{"formula": "PbHfCl₆", "sg": "P3̄1c, #163", "xc": "r²SCAN+rVV10", "formation energy [eV atom⁻¹]": -1.89}